When the reaction HfCpCl3 → Hf(C5H5)Cl2* + Cl* (HfCpCl3 = trichloro(cyclopentadienyl)hafnium) at a full inhibitor layer of acetic acid (bound by AcOH → C2H3O2* + ½ H2; 7.4 per nm²), less one molecule per cell, on clean tungsten (110) surface (1.48 nm² cell, gas at 10 Pa) is calculated with transition-state theory on r²SCAN+rVV10 (remark: not checked against measurements; a product has no bond to the surface, and might desorb; its electronic state is in doubt; the inhibitors move aside, over an unknown barrier; the product can fall back, so it assumes a further step that takes 1 s; with estimated vibrations), the log10 of the net rate per site in s⁻¹, ignoring competing reactions (150 °C) is -30.2, the log10 of the net rate per site in s⁻¹, ignoring competing reactions (250 °C) is -27.3 and the log10 of the net rate per site in s⁻¹, ignoring competing reactions (350 °C) is -25.3.

We ran transition-state theory on r²SCAN+rVV10 on the reaction Ru(EtCp)* + H2 → RuH(EtCp)* + H* (with that H on an atom that held the fragment) on methylated amorphous SiO2 (a model of SiOCH), with 2.8 Si-CH3 and 1.4 OH per nm², carrying the product of O-H* + Ru(EtCp)(dmpd) → O-Ru(EtCp)* + Hdmpd (1.45 nm² cell, gas at 10 Pa) (remark: not checked against measurements; one patch of a glass that a learned potential made; the precursor's own reaction is doubtful; the product can fall back, so it assumes a further step that takes 1 s; the slab may have a lower form) and found that its log10 of the net rate per site in s⁻¹, ignoring competing reactions (150 °C) is -16.0, its log10 of the net rate per site in s⁻¹, ignoring competing reactions (250 °C) is -14.9, its log10 of the net rate per site in s⁻¹, ignoring competing reactions (350 °C) is -14.2 and its log10 of the net rate per site in s⁻¹, ignoring competing reactions (450 °C) is -13.6.

When the reaction [C2H5O]* + MoO2Cl2 → Cl* + [C2H5O]MoO2Cl at a full inhibitor layer of ethanol (bound by EtOH → C2H5O* + ½ H2; 5.7 per nm²) on clean ruthenium (0001) surface (1.57 nm² cell, gas at 10 Pa) is calculated with transition-state theory on rev-vdW-DF2//r²SCAN+rVV10 (remark: not checked against measurements; a higher saddle may lie on the way; a lower path may exist; from a constrained structure, not a true saddle; the adsorbed precursor is ionized, so this holds only at about one per cell; the top may be a constrained point on the way into the layer; with estimated vibrations), the log10 of the net rate per site in s⁻¹, ignoring competing reactions (250 °C) is -1.7, the log10 of the net rate per site in s⁻¹, ignoring competing reactions (400 °C) is -1.4 and the log10 of the net rate per site in s⁻¹, ignoring competing reactions (550 °C) is -1.2.

We ran transition-state theory on HSE06-D3(BJ)//r²SCAN+rVV10 on the reaction N-H* + WCl5 → N-WCl4* + HCl at a full inhibitor layer of acetic acid (bound by AcOH + NH2* → C2H3O2* + NH3; 4.3 per nm²), less one molecule per cell, on amorphous Si$_{3}$N$_{4}$ with 4.3 NH$_{2}$ and 4.3 NH per 100 Å² of surface (1.16 nm² cell, gas at 10 Pa) (remark: not checked against measurements; an unconfirmed saddle; its edge-sharing tetrahedra may be unusually reactive; one patch of a glass that a learned potential made; the slab has a lower form; with estimated vibrations) and found that its log10 of the net rate per site in s⁻¹, ignoring competing reactions (250 °C) is -1.2, its log10 of the net rate per site in s⁻¹, ignoring competing reactions (400 °C) is -1.2 and its log10 of the net rate per site in s⁻¹, ignoring competing reactions (550 °C) is -1.2.

When the reaction [C4H9O3P]H* + Ru(EtCp)2 → [C4H9O3P]Ru(EtCp)* + EtCpH (Ru(EtCp)2 = bis(ethylcyclopentadienyl)ruthenium) at a full inhibitor layer of butylphosphonic acid (bound by BuPO3H2 + OH* → PC4H10O3* + H2O; 5.4 per nm²), less one molecule per cell, on amorphous Al2O3 with 7.2 OH per nm² (1.11 nm² cell, gas at 10 Pa) is calculated with transition-state theory on ωB97M-V//r²SCAN+rVV10 (remark: not checked against measurements; one patch of a glass that a learned potential made; the reference layer relaxed to a lower form; the slab has a lower form; with estimated vibrations), the log10 of the net rate per site in s⁻¹, ignoring competing reactions (150 °C) is -23.2, the log10 of the net rate per site in s⁻¹, ignoring competing reactions (250 °C) is -19.3 and the log10 of the net rate per site in s⁻¹, ignoring competing reactions (350 °C) is -16.6.

When the reaction Hf(NMe2)4 → HfC8H24N4(H)* (in which the surface's O-H bond parts, with what it took from the surface in brackets; Hf(NMe2)4 = tetrakis(dimethylamido)hafnium) at a full inhibitor layer of butylphosphonic acid (bound by BuPO3H2 + OH* → PC4H10O3* + H2O; 3.3 per nm²), less one molecule per cell, on amorphous HfO$_{2}$ surface bearing 6.7 OH groups per nm² (1.19 nm² cell, gas at 10 Pa) is calculated with transition-state theory on r²SCAN+rVV10 (remark: not checked against measurements; from a constrained structure, not a true saddle; one patch of a glass that a learned potential made; the product can fall back, so it assumes a further step that takes 1 s; with estimated vibrations), the log10 of the net rate per site in s⁻¹, ignoring competing reactions (150 °C) is -1.8, the log10 of the net rate per site in s⁻¹, ignoring competing reactions (250 °C) is -5.4 and the log10 of the net rate per site in s⁻¹, ignoring competing reactions (350 °C) is -7.9.

When the reaction HfCl4 → HfCl3* + Cl* on clean copper (110) surface (1.08 nm² cell, gas at 10 Pa) is calculated with transition-state theory on rev-vdW-DF2//r²SCAN+rVV10 (remark: this method missed its lab check on sticking probabilities; the product can fall back, so it assumes a further step that takes 1 s; the saddle may be that of another motion), the log10 of the net rate per site in s⁻¹, ignoring competing reactions (150 °C) is -3.9, the log10 of the net rate per site in s⁻¹, ignoring competing reactions (250 °C) is -2.9, the log10 of the net rate per site in s⁻¹, ignoring competing reactions (350 °C) is -2.4 and the log10 of the net rate per site in s⁻¹, ignoring competing reactions (450 °C) is -3.4.